{"compound": "triclinic ZnHg2S2Se", "space_group": "P1, No. 1", "method": "PET-OMAD-S (machine-learned potential)", "K0 [GPa]": 60}
{"compound": "(110) α-Cr surface", "system": "10.0 Å film", "method": "PBEsol", "remark": "doubtful", "near-Fermi-level density of states (DOS, window half-width ≈ 0.2 eV) [states/eV per atom]": 0.965}
{"compound": "hexagonal titanium mercury lead carbide (Ti4HgPbC2)", "space_group": "P-6m2, No. 187", "system": "point defect V_C[0], 32-atom cell, from the pure elements", "method": "MACE-MPA-0 (machine-learned potential)", "ΔEf [eV]": 3.1}
{"compound": "rhombohedral gallium sulfide (GaS)", "space_group": "R-3m, No. 166", "method": "PBE+D3(BJ)", "formation energy from the elements [eV/atom]": -0.7, "lab value": "GaS (P63/mmc): formation enthalpy -209.3 kJ/mol, or -1.085 eV/atom (298 K)"}
{"compound": "(11-20) trigonal HfMoCN surface", "space_group": "P3m1, No. 156", "system": "4.5 Å film", "method": "PBEsol", "near-Fermi-level density of states (DOS, window half-width ≈ 0.2 eV) [states/eV per atom]": 0.775}
{"compound": "trigonal vanadium molybdenum nitride (VMoN2)", "space_group": "P-3m1, No. 164", "system": "(10-10) slab, 4.8 Å film", "method": "PBE", "near-Fermi-level density of states (DOS, window half-width ≈ 0.2 eV) [states/eV per atom]": 0.532}
{"compound": "monoclinic WMo3S2Se6", "space_group": "Cm, No. 8", "system": "point defect Cr_Mo (site 1 of 3), 1 in 6", "method": "PBE+D3(BJ)", "remark": "doubtful", "ΔE_sub [eV]": 0.8}
{"compound": "orthorhombic intermetallic Au2Ag7InSn2", "space_group": "Amm2, No. 38", "method": "r2SCAN", "near-Fermi-level density of states (DOS, window half-width ≈ 0.4 eV) [states/eV per atom]": 0.270}
{"compound": "(100) tetragonal ordered Al0.5Ga0.5As surface", "space_group": "P-4m2, No. 115", "system": "6.1 Å film", "method": "HSE06@PBE", "valence band maximum below the vacuum level [eV]": 5.6}
{"compound": "trigonal tantalum molybdenum nitride (TaMoN2)", "space_group": "P-3m1, No. 164", "method": "PBEsol", "wavenumber of the lowest-lying optical phonon at the Brillouin zone centre (negative if imaginary) [cm-1]": 171.4}
{"compound": "FeS2", "system": "(001) film, about 8 Å thick, with Te for the outermost S", "method": "LDA", "remark": "doubtful", "vertical height h between the lowest and highest atoms [angstrom]": 7.491, "nearest-neighbour distance from a substitution site to the rest of the slab [angstrom]": 2.423}
{"compound": "monoclinic Bi2Sb4Te9", "space_group": "C2/m, No. 12", "system": "ultrathin sheet, 1 layer", "method": "PET-OMAD-S+D3(BJ) (machine-learned potential)", "formation energy from the elements [eV/atom]": 0.0}